First-principles data

When SrO-terminated tetragonal SrTiO<sub>3</sub>(001), initially clean, with 9.9 HCl nm⁻² adsorbed (in-plane supercell area: 1.21 nm2) is calculated with HSE06//r²SCAN+rVV10 (remark: a rebuilt layer, which a real surface needn't reach), the shift of the vacuum level from the unmodified surface (against the potential deep in the slab) is 4.50 eV. When (010)-oriented α-MoO<sub>3</sub> with 5.4 HBr/nm² adsorbed on a previously adsorbate-free surface (in-plane supercell area: 1.29 nm2) is calculated with HSE06//r²SCAN+rVV10 (remark: a rebuilt layer, which a real surface needn't reach; the slab may be too thin), the shift of the vacuum level from the unmodified surface (against the potential deep in the slab) is -0.55 eV. We ran r²SCAN+rVV10 on 4H-SiC(000-1), with one H on each top C atom, after adsorbing 2.0 H per nm² (0.98 nm² cell) (remark: a rebuilt layer, which a real surface needn't reach; on the hexagonally stacked one of this polytype's two terraces; this method missed its lab check on level shifts) and found that its shift of the vacuum level from the unmodified surface (against the potential deep in the slab) is 0.24 eV. We ran rev-vdW-DF2//r²SCAN+rVV10 on initially bare wurtzite ZnO(10-10) with 1.5 × 10¹⁴ O cm⁻² each replaced by 2 Br (in-plane supercell area: 1.34 nm2) (remark: a rebuilt layer, which a real surface needn't reach) and found that its shift of the vacuum level from the unmodified surface (against the potential deep in the slab) is 0.00 eV. We ran HSE06//r²SCAN+rVV10 on a rearranged, initially bare m-ZrO<sub>2</sub>(001) slab with O replaced at an areal density of 2.8 nm⁻² by 2 Cl per O (in-plane supercell area: 1.07 nm2) (remark: a rebuilt layer, which a real surface needn't reach) and found that its shift of the vacuum level from the unmodified surface (against the potential deep in the slab) is 0.25 eV. We ran RPBE//r²SCAN+rVV10 on fluorinated monoclinic HfO2(001), with 7.6 bridging F per nm², after adsorbing 5.7 HF per nm² (1.05 nm² cell) (remark: a rebuilt layer, which a real surface needn't reach; the starting surface has a lower form) and found that its shift of the vacuum level from the unmodified surface (against the potential deep in the slab) is -0.12 eV. When 4.4 O per nm² adsorbed on fully H-capped Ge(110) (one H on every topmost Ge) (in-plane supercell area: 1.36 nm2) is calculated with rev-vdW-DF2//r²SCAN+rVV10 (remark: r2SCAN+rVV10 missed its lab check on level shifts), the shift of the vacuum level from the unmodified surface (against the potential deep in the slab) is 0.79 eV. We ran r²SCAN+rVV10 on adatom–rest-atom Si(111)(2×2) dosed from the pristine state to 3.9 adsorbed HBr per nm² (in-plane supercell area: 1.53 nm2) (remark: a rebuilt layer, which a real surface needn't reach; this method missed its lab check on level shifts) and found that its shift of the vacuum level from the unmodified surface (against the potential deep in the slab) is 0.30 eV.